Computed values

* clean Pt(111) surface, surface Pt atom (bonded to 9 Pt, and to W of the adsorbate; 0.1 Å above the adsorbate-free surface's top heavy atom; Pt-Pt 2.74 to 2.86 Å, Pt-adsorbate W 2.89 Å) beside the adsorbed product of the step W(CO)5* → W(CO)4* + CO* (earlier: W(CO)6 dissociates at its bond to CO), surface coverage 0.94 nm⁻²: r2SCAN ΔSCF on r2SCAN+rVV10 geometries (remark: its lab check passed, but had no case like this; the program warned about the relaxation's electronic state; the product may have lower forms) Pt 4f7/2 core-level binding energy relative to E_F (calibrated against one experimental peak) 70.88 eV, ΔBE(Pt 4f7/2) vs. the substrate peak -0.18 eV, initial-state Pt 4f7/2 chemical shift referenced to the substrate signal -0.35 eV, Pt 4f7/2 XPS shift due to final-state effects, measured from the substrate's own peak 0.17 eV